formula	system	method	remark	result
SnO2:Sb (P42/mnm, 4.17% of the Sn sublattice, [Sb] = 1.1×10²¹ cm⁻³)	periodic dopants in the neutral charge state, lattice vectors of the r2SCAN-relaxed undoped host, spin-orbit effects omitted	DFT (r2SCAN)	not checked against measurements	carrier group velocity at the Fermi surface divided by that of the pristine host band, corrected for the array's zone folding 1.01; Bloch character of the unfolded band at the Fermi energy 93 %; Sb character of the band at the Fermi surface 7.2 %; site-projected band weight at the Fermi surface (replaced atom, before doping) 2.2 %
F-43m SiGe containing 8.7×10²⁰ cm⁻³ of C_Si defects (3.7% of Si sites)	ordered-alloy model without spin-orbit coupling, periodic arrangement of neutral dopant atoms, undoped bulk r2SCAN cell dimensions	LAK on r2SCAN geometries	not checked against measurements	folding-corrected conduction band slope dE/dk relative to the undoped band's, at the energy one electron per dopant would fill up to 0.89; spectral weight of the unfolded conduction band at the level corresponding to one electron per dopant 87 %; projection of the conduction band onto C atoms at the Fermi energy for one electron per dopant atom 5.4 %; contribution of the replaced host atom to the conduction band before doping, at the Fermi level for one electron per dopant 1.7 %
hexagonal ZnO (P63mc) with I substituting for 6.25% of the O atoms (2.6×10²¹ cm⁻³)	periodic dopants in the neutral charge state, lattice vectors of the r2SCAN-relaxed undoped host, spin-orbit effects omitted	HSE06 on r2SCAN geometries	not checked against measurements; the mass is rough, as the band is strongly mixed	carrier group velocity at the Fermi surface divided by that of the pristine host band, corrected for the array's zone folding 1.01
SnO2:Ta (P42/mnm, 2.08% of Sn sites, [Ta] = 5.7×10²⁰ cm⁻³)	periodic dopants in the neutral charge state, lattice vectors of the r2SCAN-relaxed undoped host, spin-orbit effects omitted	DFT (r2SCAN)	not checked against measurements	carrier group velocity at the Fermi surface divided by that of the pristine host band, corrected for the array's zone folding 0.98; Bloch character of the unfolded band at the Fermi energy 98 %; Ta character of the band at the Fermi surface 0.3 %; site-projected band weight at the Fermi surface (replaced atom, before doping) 1.1 %
β-Ga2O3:Lu (C2/m) with [Lu] = 3.2×10²¹ cm⁻³ (8.33% of the Ga sites)	uncharged dopants in a regular array, each next to 6 oxygen atoms, r2SCAN lattice as before doping, SOC ignored	TASK on r2SCAN geometries	not checked against measurements	folding-corrected conduction band slope dE/dk relative to the undoped band's, at the energy one electron per dopant would fill up to 0.99; spectral weight of the unfolded conduction band at the level corresponding to one electron per dopant 92 %; projection of the conduction band onto Lu atoms at the Fermi energy for one electron per dopant atom 1.6 %; contribution of the replaced host atom to the conduction band before doping, at the Fermi level for one electron per dopant 4.1 %
SnO2:Cl (P42/mnm, 1.56% of O sites, [Cl] = 8.6×10²⁰ cm⁻³)	neutral dopant superlattice, r2SCAN cell parameters of the undoped host, mm2 (C_2v) symmetry at the dopant, SOC excluded	TASK on r2SCAN geometries	not checked against measurements; another form is close in energy, and other methods may prefer it	carrier group velocity at the Fermi surface divided by that of the pristine host band, corrected for the array's zone folding 0.99; Bloch character of the unfolded band at the Fermi energy 97 %; Cl character of the band at the Fermi surface 1.1 %; site-projected band weight at the Fermi surface (replaced atom, before doping) 0.7 %
P-doped 4H-SiC (P6₃mc, 1.56% of Si sites substituted, 7.6×10²⁰ cm⁻³)	periodically repeated neutral dopants, k site coordinated by 4 C, r2SCAN lattice constants of the pristine host, site symmetry 3m, no SOC	TASK on r2SCAN geometries	not checked against measurements; another form is close in energy, and other methods may prefer it	carrier group velocity at the Fermi surface divided by that of the pristine host band, corrected for the array's zone folding 0.96; Bloch character of the unfolded band at the Fermi energy 96 %; P character of the band at the Fermi surface 4.4 %; site-projected band weight at the Fermi surface (replaced atom, before doping) 0.9 %
rhombohedral InGaZnO4 (R3m) with Sb substituting for 25% of the In (3.1×10²¹ dopants per cm³)	gallium and zinc occupying different crystal layers, neutral dopant superlattice, r2SCAN cell parameters of the undoped host, SOC excluded	DFT (r2SCAN)	not checked against measurements	folding-corrected conduction band slope dE/dk relative to the undoped band's, at the energy one electron per dopant would fill up to 0.93; spectral weight of the unfolded conduction band at the level corresponding to one electron per dopant 71 %; projection of the conduction band onto Sb atoms at the Fermi energy for one electron per dopant atom 7.7 %; contribution of the replaced host atom to the conduction band before doping, at the Fermi level for one electron per dopant 6.0 %
4H-SiC (P63mc) doped with antimony to 1.0×10²¹ cm⁻³ (2.08% of the silicon sites)	periodically repeated neutral dopants, h site coordinated by 4 C, r2SCAN lattice constants of the pristine host, site symmetry 3m, no SOC	DFT (r2SCAN)	not checked against measurements; another form is close in energy, and other methods may prefer it	carrier group velocity at the Fermi surface divided by that of the pristine host band, corrected for the array's zone folding 1; Bloch character of the unfolded band at the Fermi energy 99 %; Sb character of the band at the Fermi surface 7.6 %; site-projected band weight at the Fermi surface (replaced atom, before doping) 1.5 %
3C-SiC (F-43m) with Te on 6.25% of the C sites (3.0×10²¹ cm⁻³)	periodic array of neutral dopants, at the undoped r2SCAN lattice, no spin-orbit coupling	LAK on r2SCAN geometries	not checked against measurements; the mass is rough, as the band is strongly mixed	carrier group velocity at the Fermi surface divided by that of the pristine host band, corrected for the array's zone folding 1.04
F-43m GaAs containing 8.1×10²⁰ cm⁻³ of Si_Ga defects (3.7% of Ga sites)	periodic dopants in the neutral charge state, lattice vectors of the r2SCAN-relaxed undoped host, spin-orbit effects omitted	DFT (r2SCAN)	not checked against measurements	carrier group velocity at the Fermi surface divided by that of the pristine host band, corrected for the array's zone folding 0.99; Bloch character of the unfolded band at the Fermi energy 82 %; Si character of the band at the Fermi surface 8.0 %; site-projected band weight at the Fermi surface (replaced atom, before doping) 2.3 %
As-doped 4H-SiC (P6₃mc, 0.781% of C sites substituted, 3.8×10²⁰ cm⁻³)	periodically repeated neutral dopants, h site coordinated by 4 Si, r2SCAN lattice constants of the pristine host, site symmetry 3m, no SOC	TASK on r2SCAN geometries	not checked against measurements; another form is close in energy, and other methods may prefer it; the mass is rough, as the band is strongly mixed	carrier group velocity at the Fermi surface divided by that of the pristine host band, corrected for the array's zone folding 0.94